According to r2SCAN, the AsHf<sub>2</sub>(10-10) surface (space group P-62m, no. 189) (6.2 Å thick film) has a surface formation energy of 1.54 J/m2.

At the HSE06 level, a neutral missing Pd atom in PdPtRuTa (space group Pmmm, no. 47) (periodic cell with 32 atoms) shows a D(E) averaged from about 0.4 eV below to about 0.4 eV above E<sub>F</sub> of 0.448 states/eV per atom.

At the PBEsol level, the (11-20) surface of Cr4ZnC2P (space group P-6m2) (7.2 Å film) shows a net spin moment of 0.32 μB per atom.

At the RS-DDH level, cubic double perovskite AlO<sub>6</sub>Sr<sub>2</sub>Ta shows a computed widest gap in the density of states around E<sub>F</sub> of 5.987 eV and a computed ε(lowest unoccupied) − ε(highest occupied) of 5.987 eV.

At the r2SCAN level, a neutral native Ag interstitial in Ag<sub>4</sub>CaPd<sub>2</sub> (space group I4/mmm, no. 139) (relative to the pure elements, supercell of 28 atoms) shows a formation enthalpy of 2.67 eV.

At the PBEsol level, As<sub>2</sub>La<sub>2</sub>Rh (space group P6<sub>3</sub>/mmc, no. 194) shows a bulk elastic modulus of 95 GPa.

At the r²SCAN+D4 level, Al<sub>5</sub>InP<sub>2</sub>Sb<sub>4</sub> (space group Cm, no. 8) (remark: doubtful: it includes the strain energy of another functional's geometry) shows an E<sub>f</sub> of -0.31 eV per atom.

According to rev-vdW-DF2, the IrNiSi<sub>4</sub>(11-20) surface (space group R-3m, no. 166) (5.9 Å thick film) (remark: doubtful: it includes the strain energy of another functional's geometry) has a surface formation energy of 1.54 J/m2.

According to r2SCAN, an In dopant on a Pd site (next to 4 Pd, 3 Zn and 4 Zr) in AlPd<sub>4</sub>ZnZr<sub>2</sub> (space group P-3m1, no. 164) (1 in every 16 substituted) has a substitution energy of 0.96 eV.

At the mBEEF level, the ordered Mg<sub>0.5</sub>Cd<sub>0.5</sub>Te(11-20) surface (space group R3m, no. 160) (4.6 Å thick film) (remark: doubtful: it includes the strain energy of another functional's geometry) shows a surface formation energy of 0.24 J/m2.

According to HSE06, a Ga dopant on a Cd site (site 2 of 2) in Cd<sub>2</sub>MgSe<sub>6</sub>Zn<sub>3</sub> (space group Cm, no. 8) (1 in every 6 substituted) (remark: doubtful) has a substitution energy of 1.32 eV.

At the PBEsol level, a neutral native Ni interstitial in Hf<sub>2</sub>Ni<sub>2</sub>Si<sub>3</sub> (space group P2<sub>1</sub>/m, no. 11) (periodic cell with 28 atoms) shows a D(E) averaged from about 0.4 eV below to about 0.4 eV above E<sub>F</sub> of 0.402 states/eV per atom.

According to SCAN, a Cd dopant on a Bi site in tetragonal zircon BiO<sub>4</sub>V (space group I4<sub>1</sub>/amd, no. 141) (1 in every 6 substituted) (remark: doubtful: it includes the strain energy of another functional's geometry) has a substitution energy of 2.06 eV.

According to r2SCAN, a Rb dopant on a Ba site in BaInPt<sub>2</sub> (space group P6<sub>3</sub>/mmc, no. 194) (1 in every 8 substituted) has a D(E) averaged from about 0.4 eV below to about 0.4 eV above E<sub>F</sub> of 0.380 states/eV per atom.

According to LDA, an Au dopant on a K site in KLaO<sub>2</sub> (space group P6<sub>3</sub>/mmc, no. 194) (1 in every 8 substituted) (remark: doubtful: it includes the strain energy of another functional's geometry) has a substitution energy of 3.02 eV.

According to r2SCAN, Rb2MgCdF6 (space group Fm-3m) has a m<sub>e</sub>* of 0.54 m0.